Formula & Space group & System & Method & Remark & Result \\
\hline
ZnGa2S2TeSe & P1 & +1.6% uniaxial strain along [001] & HSE06 hybrid DFT & doubtful: two programs disagree under PBEsol & minimum distance from Ga to its nearest neighbors 2.310 Å \\
gallium antimonate & C2/m, no. 12 & - & r2SCAN meta-GGA & - & minimum distance from Ga to its nearest neighbors 1.819 Å; largest Ga–ligand distance in the first coordination shell 2.226 Å \\